Calculated properties

clean adatom-covered Si(111)-(2×2) surface, reaction AsH3(g) → AsH2* + H* (dissociative adsorption; AsH2 goes to the Si adatom and H to the Si rest atom) at an adatom and the nearest rest atom (bare Si and bare Si), 1.54 nm² cell
functional: HSE06-D3(BJ)//r2SCAN+rVV10
remark: not checked against measurements
adsorption energy before reaction (negative if bound): -0.47 eV
reaction energy ΔE, separated reactants → product: -2.29 eV

clean wurtzite ZnO(10-10) surface, reaction Hf(NEtMe)4 → Hf(NEtMe)3* + NEtMe* (dissociative adsorption), 1.34 nm² cell
functional: r2SCAN+rVV10
remark: not checked against measurements
adsorption energy before reaction (negative if bound): -3.93 eV
reaction energy at the most stable site found, from separated reactants to product: -4.38 eV

silanol-terminated SiO2(101) in the α-cristobalite structure, α_OH = 4.9 OH/nm² (single silanols only), reaction O-Co(C5H5)* + H2O → O-Co(OH)* + CpH (co-reactant's ligand exchange; following O-H* + CoCp2 → O-Co(C5H5)* + CpH; the grafted Co is bonded to one O and one OH of the surface), 1.63 nm² cell
functional: RPBE//r2SCAN+rVV10
remark: not checked against measurements; its electronic state is in doubt; the reference surface isn't in its lowest form; the reference surface relaxed to a lower form
adsorption energy before reaction (negative if bound): -0.60 eV

otherwise hydrogen-covered (0001) face of 4H-SiC with bilayer steps, reaction N2(g) → N2* (addition to dangling bonds; one N atom bonds to each site) at two neighbouring atoms of a step's edge (bare C and bare C), 2.62 nm² cell
functional: r2SCAN+rVV10
remark: not checked against measurements
adsorption energy before reaction (negative if bound): -0.12 eV
reaction energy ΔE, separated reactants → product: 0.69 eV